Calculations on a pair made of Ga on the Zn site and an In vacancy in indium gallium zinc oxide (InGaZnO4) (P2/m) (Ga and Zn ordered in rows, charge -1, spin 1/2, on the In site with 6 O at a mean 2.19 Å, about Cs symmetry, nucleus: In with 6 O at 2.10 to 2.27 Å, 2.22 Å from the atom with the most spin, mean of 2 alike) with r2SCAN on HSE06 geometries (remark: the isotropic part lacks core polarization) yield an isotropic ¹¹⁵In hyperfine coupling a of -80.8 MHz and an axial ¹¹⁵In hyperfine coupling b (A∥ = a + 2b) of -2.42 MHz.

With r2SCAN on HSE06 geometries, we obtain for a pair made of C at the O position and an O vacancy in c-In2O3 (charge +1, spin 1/2, about C1 symmetry, nucleus: In with 1 C at 2.11 Å and 4 O at 2.11 to 2.26 Å, 2.11 Å from the atom with the most spin) (remark: this charge is never the stable one; the isotropic part lacks core polarization) an isotropic ¹¹⁵In hyperfine coupling a of -307 MHz and an axial ¹¹⁵In hyperfine coupling b (A∥ = a + 2b) of 4.74 MHz.